First-principles data

PET-OMat-S (machine-learned potential) predicts that B₂NP [P3m1, No. 156] has a lowest optical phonon at the zone centre (negative if imaginary) of 269.3 cm⁻¹.

DFT-PBEsol predicts that O₄SnTe [Pnma, No. 62] has a lowest optical phonon at the zone centre (negative if imaginary) of -44.44 cm⁻¹.

MACE-MPA-0 (machine-learned potential) predicts that C₃Sn₅ [P4̄3m, No. 215] has a volume of 20.4 Å³ per atom.

WC gives C₂NbTi [P6̄m2, No. 187] a density of states within about 0.2 eV of the Fermi level of 0.677 states/eV per atom and a mean Fermi velocity of 2.799 10⁵ m/s.

PBE+D3 predicts that AlGaIn₂O₆ [Cm, No. 8] (uniaxial strain ∥ [010]: +2.25%, transverse dimensions constant) has a theoretical band gap of 1.94 eV.

DFT-PBEsol predicts that Se₄VZr [Pc, No. 7] ((001) biaxial strain, ε = -2.4%) has a density of states within about 0.4 eV of the Fermi level of 0.365 states/eV per atom, a spin polarisation near the Fermi level of 66.66 %, a largest spin moment on one atom of 1.110 μB, an energy relative to the unstrained cell of 9.541 meV/atom and a mean in-plane stress, positive in tension of -3.015 GPa.

MACE-MPA-0 (machine-learned potential) gives BiCl₁₂Cs₄V [R3̄m, No. 166] a bulk modulus of 5 GPa.

DFT (LDA) predicts that Al₃Ga₃O₁₂W [R3, No. 146] has a theoretical smallest direct gap of 3.102 eV.

vdW-DF-C09 gives C₂NbTa [P6̄m2, No. 187] a density of states within about 0.2 eV of the Fermi level of 0.453 states/eV per atom and a mean Fermi velocity of 6.005 10⁵ m/s.

DFT-HSE06 predicts that In3AlP3As [P3m1] (-0.75% uniaxial strain along [0001]) has a theoretical smallest direct gap of 1.486 eV.

MACE-MPA-0 (machine-learned potential) predicts that BiInAsSb [R3m] has a lowest optical phonon at the zone centre (negative if imaginary) of 50.60 cm⁻¹.

MS2 predicts that fluorite hafnium(IV) oxide has a mean electron mass of 0.82 electron masses.

DFT-PBEsol predicts that Si₃Sn [Fmm2, No. 42] ([100]–[001] shear strain: +5.4%) (remark: without LO-TO splitting) has a top optical phonon of 470 cm⁻¹.

PET-OMAD-S (machine-learned potential) gives Tl2Te5 [I4/m] an energy of formation of -0.03 eV per atom.

DFT-PBEsol gives N₃Ru₂Zr [P3̄m1, No. 164] an energy of formation of -0.34 eV per atom.

HSE06+D3(BJ) gives La₂O₈SbTa [Cm, No. 8] ((010) biaxial strain, ε = +1%) a theoretical band gap of 4.78 eV.

DFT-PBEsol predicts that Cd₃Mg₃Se₈Zn₂ [Pm, No. 6] (at the lattice parameters of Mg₃Zn₂Cd₃S₈) has a theoretical smallest direct gap of 0.975 eV.

DFT-PBE gives C₂Mo₃P [R32, No. 155] an energy of formation of -0.15 eV per atom.

DFT-r2SCAN gives AlGaN₂ [R3m, No. 160] (remark: without LO-TO splitting) a top optical phonon of 728 cm⁻¹.

DFT-PBEsol predicts that Al12P6BiSb4As [Cm] has a density of 3.653 g/cm³, a mean distance to the nearest neighbour of 2.441 Å, a lattice constant a of 13.63 Å, a lattice constant b of 12.26 Å, a lattice constant c of 7.075 Å and a β of the conventional cell of 99.98 °.

PBE+D3(BJ) predicts that Cd₃HgS₂Se₂ [Pmm2, No. 25] ((100) biaxial strain, ε = +1.5%) (remark: doubtful: the gap is so narrow that the bands may be inverted) has a mean electron mass of 0.04 electron masses.

rVV10 predicts that TaTi₂W₃ [P3m1, No. 156] ((0001) biaxial strain, ε = +0.8%) has a theoretical band gap of 0.00 eV.

DFT-PBE predicts that CuGaO₈W₂ [P2, No. 3] has a volume of 11.1 Å³ per atom.

MACE-MPA-0+D3(BJ) (machine-learned potential) gives AuI₄In [C2/m, No. 12] (at a pressure of 2 GPa) a volume of 31.1 Å³ per atom.